ZrTiSi2 (space group Pmn21), (100) surface, 9.2 Å film / LDA / workfunction: 3.69 eV
palladium ditelluride, (10-10) film, about 11 Å thick / WC / workfunction: 4.86 eV
ZnLi2Ge (space group F-43m), (110) face, 10.8 Å film / GGA-PBE / workfunction: 3.30 eV
AuAlSn2 (space group P-3m1), (11-20) surface, 4.5 Å film / GGA-PBE / workfunction: 4.17 eV
RhThSi3 (space group I4mm), (100) face, 6.4 Å film / r2SCAN+SOC / workfunction: 3.86 eV
L10 CuNi, (110) face, 14.0 Å film / GGA-PBEsol / workfunction: 5.00 eV
TaAl (space group Cmmm), (010) surface, 10.5 Å film / GGA-PBEsol / workfunction: 4.18 eV
SnIn (space group P4/mmm), (110) face, 9.4 Å film / r²SCAN / workfunction: 4.18 eV
titanium, (10-10) film, about 13 Å thick, with Co for the outermost Ti / GGA-PBEsol / workfunction: 4.38 eV
BiInBa2 (space group Amm2), (110) face, 3.6 Å film / GGA-PBE / workfunction: 2.49 eV
nickel gallium sulfide, neutral V(Ni) center in a sheet, 28-atom cell / r²SCAN / workfunction: 5.36 eV
palladium(II) selenide (space group P63/mmc), (11-20) face, 7.6 Å film / GGA-PBE / workfunction: 5.01 eV
HfTiNbN3 (space group I4mm), (110) surface, 8.7 Å film / GGA-PBEsol / workfunction: 2.73 eV
Bi3SbTe6, neutral Te-on-Bi antisite (site 1 of 3) in a sheet, 20-atom cell / GGA-PBE (remark: doubtful) / workfunction: 4.59 eV
Mo2WSi6 (space group C222), (001) face, 6.5 Å film / GGA-PBE / workfunction: 4.23 eV
ε-dititanium nitride, (001) face, 7.5 Å film / revPBE / workfunction: 2.42 eV
HfPtSi (space group Pnma), (001) surface, 11.2 Å film / r2SCAN+D3(BJ)-ATM / workfunction: 4.13 eV
FeSi-type osmium monosilicide, (001) face, 4.8 Å film / GGA-PBE / workfunction: 5.03 eV
Sn4Pd (space group Ccce), (001) face, 9.6 Å film / r²SCAN / workfunction: 4.52 eV
MnFeNi (space group P3m1), (11-20) surface, 4.9 Å film / GGA-PBEsol (remark: doubtful) / workfunction: 4.56 eV
FeCa2O3Cl (space group P4/nmm), sheet, 2 layers / r2SCAN+rVV10 / workfunction: 4.48 eV
TaSiAs (space group P4/nmm), (100) face, 7.0 Å film / LDA / workfunction: 4.78 eV
dititanium carbide (space group R-3m), (11-20) face, 7.6 Å film / GGA-PBEsol / workfunction: 3.15 eV
NiCoGeSi, (001) film, about 9 Å thick (on the ordered crystal's own axes), with Ru for the outermost Co / GGA-PBE / workfunction: 4.58 eV